Formula & Symmetry & System & Functional & Remark & Result \\
\hline
Pb5CdSe3Te3 & #156 & (11-20) plane strained biaxially by -4.5% & HSE06 & - & mean electron effective mass 0.18 m_e \\
CdPbSSe & #160 & - & PBEsol & without LO-TO splitting & highest zone-center phonon frequency 203 cm-1 \\